DFT results

At the r²SCAN+U level, CaCrO(AsO$_4$) (space group P2$_1$2$_1$2$_1$) shows an electrons per atom (filled shells, Cr 3d) of 4.1, a band centre from the valence band top (filled shells, Cr 3d) of -2.70 eV, an electrons per atom (filled shells, As 4s) of 0.5, a band centre from the valence band top (filled shells, As 4s) of -10.63 eV, an electrons per atom (filled shells, As 4p) of 1.2 and a band centre from the valence band top (filled shells, As 4p) of -6.99 eV.
According to DFT-r2SCAN, Tm$_2$In (space group P6$_3$/mmc) has a bulk modulus of 62 GPa.